DFT results

Crystal	Symmetry	System	Theory	Work function [eV]
OsGe2	Cmce	(110) face	r2SCAN+rVV10	4.82